Computed values

formula; space group; theory; hole mass (harmonic mean over directions) [m_e]
SrMg2Zr2O7; Imm2; r²SCAN; 1.634